## bare Mo(110), C atom (bonded to 3 H and C; C-C 1.51 Å) of intact adsorbed Ru(EtCp)2, coverage 0.89 per nm²
r2SCAN ΔSCF on r2SCAN+rVV10 geometries results
remark: not checked against measurements; partly dissociated, with a bond stretched by over 18%
core-level C 1s binding-energy shift (relative to C bonded to 3 H and C in gaseous Ru(EtCp)2, after adding the adsorbate-free surface's work function): -0.78 eV
initial-state part of the C 1s shift (relative to C bonded to 3 H and C in gaseous Ru(EtCp)2, after adding the adsorbate-free surface's work function): 1.61 eV
final-state (screening) part of the C 1s shift (relative to C bonded to 3 H and C in gaseous Ru(EtCp)2, after adding the adsorbate-free surface's work function): -2.39 eV

## silanol-terminated SiO2 (α-cristobalite, (101) face) with 4.9 single ≡Si–OH sites per nm², surface O atom (bonded to H and Si, and to Ga of the adsorbate; 0.1 Å above the adsorbate-free surface's top heavy atom) beside intact adsorbed Ga(tBu)3, θ = 0.61 nm⁻²
PBEsol ΔSCF on r2SCAN+rVV10 geometries results
remark: its lab check passed, but had no case like this
O 1s core-level binding energy (CLBE, from the surface's pre-adsorption vacuum level, aligned to one measured peak): 538.61 eV
XPS chemical shift of O 1s from the substrate component: 0.67 eV

## a Ge vacancy near the interface of SiO2 on Si0.5Ge0.5(001) strained to Si, 3.3 Å into the Si0.5Ge0.5 from interface 2, at a site bonded to 2 Ge + 2 Si
r²SCAN results
remark: one site in one model; a nearby site is lower; a lower state of another sort isn't counted; not converged with the cell's size; the same calculation in HSE06 missed its lab check
U_eff (q = 0): 0.08 eV

## gaseous AsH2(OiPr), name: isopropoxyarsine
binary-encounter-Bethe (BEB) theory on G0W0 levels//ωB97X-D3(BJ) results
remark: not checked against measurements
k_ion (Maxwellian electrons, kBT = 2 eV): 3.2e-16 m³/s
k_ion (Maxwellian electrons, kBT = 3 eV): 2.8e-15 m³/s
k_ion (Maxwellian electrons, kBT = 5 eV): 1.9e-14 m³/s
k_ion (Maxwellian electrons, kBT = 10 eV): 1e-13 m³/s

## polar Pca2₁ ZrO2 containing La on 12.5% of cation sites together with compensating O-site vacancies on 3.12% of O sites, +2% biaxial strain relative to the polar phase's (001) plane, lowest-energy orientation for this phase, one Zr28La4O62 SQS cell
LDA results
remark: not checked against measurements; the best-oriented polar phase is strongly distorted
pseudocubic short-axis length: 5.039 Å
median of the three pseudocubic lattice parameters: 5.195 Å
length of the longest pseudocubic cell edge: 5.308 Å

## PtS2 monolayer on a polar CuBiP2S6 monolayer, commensurate √3×√3/1×1 stack, 30° relative rotation, matching strain applied to the polar layer, its dipole moment directed towards PtS2, which faces its copper side
rev-vdW-DF2 results
remark: not checked against measurements
CBO (PtS2 CBM minus polar-layer CBM): -0.800 eV
ECB of PtS2 on the vacuum scale (zero in the vacuum beneath the polar layer): -4.907 eV

## Ge-Ge bond cleavage in GeH2(GeH3)-GeH3 (a cluster model of germanium) by OH⁻ in aqueous solution, with 2 extra water molecules treated explicitly, 1 mol L⁻¹ etchant, direct pathway involving no adduct
ωB97M-V/C-PCM//B3LYP-D4 results
remark: this method missed its lab check; the change with temperature is unreliable; ωB97M-V's barriers for Ge and SiGe are far above those from measured etch rates
log10(k_Eyring/s⁻¹) per bond at 80 °C with 1 mol/L etchant: -0.3

## non-crystalline In–Ga–Zn oxide with [In]:[Ga]:[Zn] = 5:1:6, H atom (neighbours Zn at 1.71 Å (which has 3 O), Zn at 1.74 Å (3 O), Zn at 2.03 Å (3 O); nearest O at 2.66 and 2.83 Å) at an O vacancy holding two H (charge +2; as one H on metal and a hydroxyl; the missing O was bonded to 4 Zn; nearest metals Zn at 1.9 Å, Zn at 1.9 Å, Zn at 2.0 Å, Zn at 2.0 Å and Ga at 3.6 Å)
HSE06 on r2SCAN geometries results
remark: such values missed their lab check, which had only other elements; a learned potential made the glass; the sign means little, as η is near 1
nuclear quadrupole coupling constant C_Q of ²H: 0.042 MHz
quadrupolar asymmetry parameter ηQ: 0.95

## hydroxylated α-Al2O3(1-102), with 4.1 terminal OH and 4.1 bridging OH per nm², band of the O-H stretch of hydrogen-bonded OH bonded to three Al (the higher in wavenumber of 2 such; one mode per cell) at the reacting site after the step O-H* + HfCl4 → O-HfCl3* + HCl, 1.2 nm² cell
PBEsol results
remark: not checked against measurements; the product may have lower forms; rough, from few k-points
infrared band strength per cell, summed over the two in-plane axes: 1900 km/mol

## non-crystalline Sc2O3, reaction Sc-O + HF → Sc-F + H-O of one molecule with one Sc-O bond, before the molecule is introduced, representative 2.03 Å Sc–O bond, attacked Sc with 6 O neighbours, leaving O with 4 Sc at 92°, 98°, 119° to the bond
r2SCAN+rVV10 results
remark: a learned potential made the glass
attacked-Sc Bader charge: 2.07 e
QTAIM charge of the leaving O atom: -1.37 e

## non-crystalline In–Ga–Zn oxide with [In]:[Ga]:[Zn] = 2:1:3, O atom (bonded to 1 In, 1 Ga and 2 Zn; 3.78 Å from the defect) at interstitial H (charge -1; as a hydroxyl; nearest metals Zn at 2.4 Å, Ga at 2.5 Å, Ga at 2.5 Å, Ga at 2.6 Å and Zn at 3.3 Å)
LAK on r2SCAN geometries results
remark: such values missed their lab check; a learned potential made the glass; metals trap two of the electrons, and in HSE06 such forms are almost never as stable as charge +1; includes a lasting rearrangement of the glass; the sign means little, as η is near 1
C_Q (e²qQ/h) of ¹⁷O: -2.19 MHz

## Al3 Nb1 (space group I4/mmm), La replacing Al, lowest-energy inequivalent site, rich limits bounded by the elemental phases or spontaneous vacancy formation, competing compounds not considered
r²SCAN results
remark: not checked against measurements
La impurity formation energy in the Nb-rich limit, referenced to bulk La: 2.80 eV
La impurity formation energy in the Al-rich limit, referenced to bulk La: 3.45 eV

## Rh (space group Fm-3m), W impurity on the (111) surface, stepped (332) slab, no reconstruction, step type: B (close-packed, triangular microfacet), terrace width: 12.3 Å, coverage: 1 W per 8.0 Å of step, adatom site: terrace hcp
PBEsol results
remark: converged only to about 0.04 eV
work function minus that of the bare surface: -0.58 eV

## monoclinic ZrO2, complex formed by Nb replacing Zr and Y replacing Zr, charge +1, spin 1/2, about C1 symmetry, nucleus: Zr with 7 O at 2.03 to 2.34 Å, 2.17 Å from the atom with the most spin
HSE06 results
remark: the isotropic part is numerically unsure by about 3 MHz; the isotropic part lacks core polarization
smallest-magnitude principal value of the ⁹¹Zr hyperfine tensor: 9.65 MHz
A(⁹¹Zr) principal value (middle in magnitude): 10.5 MHz
A(⁹¹Zr) principal value (largest in magnitude): 11.9 MHz

## Cu/ML-WSe2 (single adatom) at 1.5% biaxial tension
transition-state theory on HSE06//r2SCAN+rVV10 with r2SCAN+rVV10's prefactor results
remark: the same calculation in r2SCAN+rVV10 missed its lab check on barriers; only a scale, as the barrier is under 3 kT
adatom hop rate per path along the easy diffusion direction at 250 °C: 3.8e+11 s⁻¹
adatom hop rate per path along the easy diffusion direction at 400 °C: 6.8e+11 s⁻¹

## non-crystalline In–Ga–Zn oxide with [In]:[Ga]:[Zn] = 1:3:6, Zn atom (bonded to 4 O at 1.95 to 2.06 Å), defect-free, melt-quenched sample 8
LAK on r2SCAN geometries results
remark: such values missed their lab check; a learned potential made the glass
electric quadrupole interaction constant C_Q(⁶⁷Zn): 8.7 MHz

## slab of Pca2_1 Hf0.5Zr0.5O2(111) in contact on both sides with the (111) surface of short-circuited iridium electrodes, 6 cation planes thick, ordered alloy, fcc Ir strained to fit the film, abrupt single-domain model, polarization counted from cubic fluorite, with 1/2 O removed and 1/2 N added for each outermost cation at its top interface, polarized away from the top interface, at the interface that the polarization points away from
r2SCAN+rVV10 results
remark: not checked against measurements
film–electrode spacing, measured from the outermost cations to the first electrode plane: 2.83 Å
interface-plane rumpling on the electrode side: 0.18 Å
QTAIM charge per unit area on the closer half of the electrode: 1.09 e/nm²
average net charge on the film's outermost nitrogen atoms from Bader analysis: -1.18 e
average net charge on the film's outermost oxygen atoms from Bader analysis: -1.26 e
Δz_max of the film's N beyond its outermost cations: 1.50 Å

## H⁺-releasing reaction of aqueous [Ag(C2O4)(H2O)2]⁻ to [Ag(C2O4)(OH)]²⁻ + H2O + H⁺, ligand, in any protonation state: oxalate
r2SCAN-D4/SMD//B3LYP-D4 with 12 explicit outer waters results
remark: the same calculation in ωB97M-V/SMD missed its lab check; the method's mean absolute error on like measurements is 2.6 log units
negative base-10 logarithm of the acid dissociation constant at 25 °C: 6.9

## rutile SnO2, complex formed by N replacing O and N replacing O, charge +2, spin 1, about C1 symmetry, nucleus: Sn with 5 O at 2.01 to 2.06 Å and 1 N at 2.34 Å, 2.34 Å from the atom with the most spin
PBEsol on HSE06 geometries results
Voronoi atomic spin population ρ: 0.040 electrons

## H/Ru(10-11) penetration TS, weakest-bound atom of a 15.1 atoms/nm² H adlayer (10 per supercell), between its preferred adsorption site and its preferred subsurface site in the top 2.15 Å, others still adsorbed
rev-vdW-DF2 results
remark: the saddle leads to a state with another adatom moved
vibrational wavenumber of H in the frozen host (lower of two modes normal to the path): 1655 cm-1
H local vibrational mode (LVM) frequency, higher of two normal to the migration path, host frozen: 2101 cm-1

## 4H-SiC (space group P63mc), Y on Si's site, on the quasi-cubic site of Si, net spin 1 μB at charge 0 and 0 μB at charge -1
HISS results
remark: such values missed their lab check
lattice relaxation energy in charge state 0, starting from the relaxed structure of charge state -1: 0.52 eV
Huang–Rhys factor S for relaxation in charge state 0 from the geometry of charge state -1: 12
effective phonon energy ħΩ in charge state 0, along the 0/-1 configuration coordinate: 39 meV
lattice relaxation energy in charge state -1, starting from the relaxed structure of charge state 0: 0.54 eV
Huang–Rhys factor S for relaxation in charge state -1 from the geometry of charge state 0: 12
effective phonon energy ħΩ in charge state -1, along the 0/-1 configuration coordinate: 40 meV

## Si(100)-(2×1), with one NH2 and one H on each dimer, and every NH2 on the same side of the row, gain peak (mostly the symmetric C-H stretch of CH3 bonded to Si) in the infrared difference spectrum (after less before, reacting groups only, field normal to the surface, 20 cm-1 line width) of the step N-H* + SiMe3(NMe2) → N-SiMe3* + HNMe2, 1.2 nm² cell
r2SCAN+rVV10 results
remark: the product may have lower forms
ω_harm: 3014 cm-1

## bare monoclinic-phase HfO2 (-111) substrate, Cl atom (bonded to Hf of the surface) of the adsorbed product of the step TiCl3* → TiCl2* + Cl* (earlier: TiCl4 dissociates at its bond to Cl), θ = 0.76 nm⁻²
r2SCAN on r2SCAN+rVV10 geometries results
remark: the product may have lower forms
initial-state Bader charge of Cl (no core hole): -0.69 e
net Bader charge of the core-ionized chlorine atom, core-hole charge included: 0.04 e
gain in QTAIM electron population of the adsorbate due to the core hole (exaggerates the charge transfer): 0.20

## alpha-Ge, substitutional Ta, q = +1, off-site relaxation to a geometry resembling Ta_i + neighboring vacancy, w/o free-carrier scattering
r2SCAN + T-matrix and Boltzmann transport results
remark: this method missed its lab check on dopants that give free carriers
defect concentration for a 10% reduction in lattice thermal conductivity at 300 K: 5e+18 cm⁻³
defect concentration for a 50% reduction in lattice thermal conductivity at 300 K: 7.6e+19 cm⁻³